r2SCAN+U run on NiₓMn₁₋ₓMoO₄ (x = 0.5) (space group P2/c), randomly mixed alloy finished: mean sizes of spin moments in atomic spheres (Mn) = 4.06 μB, mean sizes of spin moments in atomic spheres (Ni) = 1.70 μB
r2SCAN with HSE06 band edges run on Zn₃BeO₄ (space group Pmn2₁), V_O defect, 4b position, fractional coordinates 0.22, 0.68, 0.6, optimal growth conditions for forming the defect (remark: further charges may be stable) finished: formation energy with Fermi level in mid gap = 0.75 eV
r2SCAN+rVV10 run on KAgHfTe₂Se (space group P2₁/m) finished: formation energy = -1.04 eV/atom
r²SCAN run on Gd₂O₃ (space group Ia-3), (111) slab, terminated by 3 O over 3 O and 3 O, from the bulk band edges finished: ionization energy = 5.76 eV
r²SCAN run on olivine-type Mg₂SiS₄ finished: calculated least direct gap = 3.46 eV
r²SCAN run on ScₓHf₁₋ₓAl₃ (x = 0.25) (space group Pm-3m), randomly mixed alloy finished: volume = 16.8 Å³/atom
r²SCAN run on Ni7Pt (space group Fm-3m), (110) surface, ending in half a plane of Ni over Ni3Pt finished: tensile surface stress averaged over directions = 2.3 N/m
HSE run on La₅Gd₃O₁₂ (space group P1), (010) slab, terminated by Gd over 2 O, from the bulk band edges finished: electron affinity = 0.01 eV
r²SCAN run on MgRhCuAu (space group Pmmm), (111) surface, ending in MgRhCuAu over MgRhCuAu finished: surface energy = 1.42 J/m2
r²SCAN run on AgAl(SO₄)₂ (space group C2/m), (110) slab, terminated by half a plane of O over S, half a plane of O and 2 O, from the bulk band edges finished: ionization energy = 9.11 eV
r²SCAN run on zinc-blende CdTe (space group F-43m), V_Te-As_Te (remark: the host may rearrange around As_Te–v_Te(-1)) finished: transition level above valence band (+1/-1) = 0.99 eV
r2SCAN+rVV10 run on chalcopyrite ZnSnAs2 (space group I-42d), (001) surface, ending in half a plane of As over ZnSn finished: surface energy = 0.87 J/m2
r²SCAN run on diamond-cubic Ge, N_Ge-Al_Ge finished: metastable transition level above valence band (0/-1) = 0.30 eV, metastable transition level above valence band (-1/-2) = 0.34 eV
r2SCAN with HSE06 band edges run on podlesnoite (BaCa₂(CO₃)₂F₂), S_F defect finished: transition level above valence band (+3/+2) = 0.30 eV, transition level below conduction band (+3/+2) = 6.47 eV, transition level above valence band (+2/+1) = 0.90 eV, transition level below conduction band (+2/+1) = 5.88 eV, transition level above valence band (+1/0) = 2.32 eV, transition level below conduction band (+1/0) = 4.46 eV
r²SCAN run on Ba₃(BO₃)P (space group P6₃/mmc), (0001) slab, terminated by half a plane of P over Ba finished: calculated gap at face = 0.31 eV
r2SCAN with HSE06 band edges run on triclinic Mg₂B₂O₅, Cl_O defect, Wyckoff position 2i (0.27, 0.72, 0.51) finished: transition level above valence band (+1/-1) = 4.69 eV, transition level below conduction band (+1/-1) = 2.48 eV
r2SCAN+rVV10 run on Pb₁₅TiO₁₇ (space group Pmm2), Pb/Ti site exchange, charge: 0 finished: energy to exchange two nearby atoms = 2.43 eV
r²SCAN run on NpH₂ (space group Fm-3m), (110) slab, terminated by half a plane of NpH₂ over NpH₂ finished: tensile surface stress averaged over directions = -0.1 N/m
r2SCAN with HSE06 band edges run on CaGe2O5 (space group Pbam), interstitial H finished: transition level above valence band (+1/-1) = 4.01 eV, transition level below conduction band (+1/-1) = 0.87 eV
r²SCAN run on La₃V₂N₆ (space group I4/mmm), (101) slab, terminated by VN over N finished: surface energy = 1.29 J/m2
r2SCAN+rVV10 with HSE06 band edges run on Ga4Se3S (space group P63mc), Se vacancy, site 2a at 0 0 0.36 finished: unpaired electrons (charge 0) = 0.00, unpaired electrons (charge -1) = 1, unpaired electrons (charge -2) = 0.00
r²SCAN run on MgB2O4 (space group C2/c), (100) surface, ending in B over 2 O finished: surface energy = 0.51 J/m2
r2SCAN+U run on K₂Fe(SO₄)₂·6H₂O Tutton salt, (001) slab, terminated by H (out of OH₂) over H, OH (out of OH₂), 2 O, H, K, SO₂H, O, H, FeO₂, H, O, SO₂H, K, H, 2 O, OH₂, H, H, OH₂ and 2 O finished: surface energy = 0.32 J/m2
r2SCAN+rVV10 with HSE06 band edges run on wurtzite MgTe (space group P6₃mc), Sb_Te defect finished: unpaired electrons (charge +3) = 0.00, unpaired electrons (charge +2) = 1, unpaired electrons (charge +1) = 0.00, unpaired electrons (charge 0) = 1, unpaired electrons (charge -1) = 0.00
r2SCAN+rVV10 run on BaAg₂SiSe₄ (space group I-42m), (100) slab, terminated by 2 Se over BaAg₂Si finished: outer atoms move out from slab middle (Se) = 0.12 Å
r2SCAN+rVV10 run on Ba₂La₂Se₅ (space group Cmce), (001) slab, terminated by half a plane of Ba₂Se over LaSe₂ finished: calculated gap at face = 1.73 eV
HSE run on MgSnF₄ (space group C2) finished: calculated layer band gap = 6.05 eV
r2SCAN+rVV10 with HSE06 band edges run on CsLiHgS₂ (space group Cmme), Hg_Cs defect finished: zero phonon line (electron capture at charge +1) = 2.14 eV, relaxation energy (electron capture at charge +1) = 1.38 eV, mean phonon energy (electron capture at charge +1) = 17 meV, lower bound on the Huang Rhys factor (electron capture at charge +1) = 79.1, classical barrier to nonradiative capture (electron capture at charge +1) = 0.10 eV, emission peak if radiative (electron capture at charge +1) = 0.76 eV
r²SCAN run on diamond cubic Si (space group Fd-3m), Cᵢ-P_Si finished: transition level above valence band (+1/0) = 0.04 eV, transition level above valence band (0/-1) = 0.46 eV
r2SCAN+rVV10 with HSE06 band edges run on Rb₂Se₂ (space group P-62m), Cl_Se defect, Wyck. 4h, x/a = 1/3, y/b = 2/3, z/c = 0.2, growth limit with the lowest defect E_f finished: formation energy with Fermi level in mid gap = 0.59 eV
r2SCAN with HSE06 band edges run on ferroelectric orthorhombic ZrO₂, Ni_Zr defect (remark: further charges may be stable) finished: zero phonon line (electron capture at charge -1) = 3.64 eV, relaxation energy (electron capture at charge -1) = 1.04 eV, mean phonon energy (electron capture at charge -1) = 66 meV, lower bound on the Huang Rhys factor (electron capture at charge -1) = 15.8, classical barrier to nonradiative capture (electron capture at charge -1) = 1.63 eV, emission peak if radiative (electron capture at charge -1) = 2.60 eV
r2SCAN+rVV10 run on BiAsS3 (space group Pnma), (100) surface, ending in S over As (out of AsS), S, S (out of AsS) and 2 Bi, from the bulk band edges finished: electron affinity = 5.03 eV